Within HSE06, Cu2GaBTe4 in I-4 is found to have a theoretical least direct gap of 1.91 eV.
CaCdHf2O6 in R-3 was studied in HSE06, where its theoretical least direct gap equals 5.37 eV.
Within HSE06, W4Si8O27 in P4 is found to have a theoretical least direct gap of 1.75 eV.
Within PBEsol, Ac2GaAlO6 in Fm-3m is found to have a theoretical least direct gap of 4.02 eV.
Within r2SCAN+rVV10, Li3Al5Te8 in P1 is found to have a theoretical least direct gap of 0.98 eV.
Mo2P2O7 in C2/c was studied in r2SCAN+U, where its theoretical least direct gap equals 3.77 eV and its theoretical band gap with spin-orbit coupling equals 3.71 eV.
Ta3SbO9 in P21/m was studied in HSE06, where its theoretical least direct gap equals 3.79 eV, its theoretical band gap with spin-orbit coupling equals 3.65 eV, its density equals 7.44 g/cm³ and its energy above competing phases equals 38 meV/atom.
Within HSE06, Na14Cd3Sb4O20 in P1 is found to have a theoretical least direct gap of 3.61 eV.
RbCr3O5 in P21/m was studied in HSE06, where its theoretical least direct gap equals 4.19 eV.
Within HSE06, AlVO3 in R-3 is found to have a theoretical least direct gap of 3.20 eV, a density of 4.51 g/cm³ and an energy above competing phases of 21 meV/atom.
Within HSE06, Mg2CdS3 in Fdd2 is found to have a theoretical least direct gap of 3.57 eV, a density of 3.02 g/cm³ and an energy above competing phases of 15 meV/atom.
Within HSE06, LiPtSc6I12 in R-3 is found to have a theoretical least direct gap of 0.63 eV.